TiSiGe2 [P-4m2] | DFT (PBE) | volume: 23.7 Å³ per atom
TaCrP2 [Imm2] | PET-OMat-S (machine-learned potential) | shear modulus (Hill average): 75.44 GPa | Young's modulus (Hill average): 195.3 GPa | highest zone-centre vibration of the computed cell: 413.1 cm⁻¹ | Poisson's ratio (Hill average): 0.295 | longitudinal speed of sound in a polycrystal: 5.518 km/s | transverse speed of sound in a polycrystal: 2.977 km/s
CdHgZn2S2Se2 [P3m1], (2+2) SL | PET-OMAD-S (machine-learned potential) | energy of formation: -0.55 eV per atom
MoWSe3Te [P3m1], (1+1) SL | PBE+D3(BJ) | volume: 20.8 Å³ per atom
CdZn3Se2Te2 [P3m1] | Stillinger-Weber (force field) | bulk modulus: 66 GPa
VSnS4 [P2/m] | DFT-LDA | density of states within about 0.4 eV of the Fermi level: 0.553 states/eV per atom | spin polarisation near the Fermi level: 26.13 % | largest spin moment on one atom: 0.488 μB
Sb2SeTe2, two-dimensional (2D) nanosheet | DFT (PBEsol) (remark: doubtful: it includes the strain energy of another functional's geometry) | energy of formation: -0.12 eV per atom
LaGdPt2Bi2 [P-4m2], 1 + 1 superlattice | RPBE | net moment: 1.17 μB per atom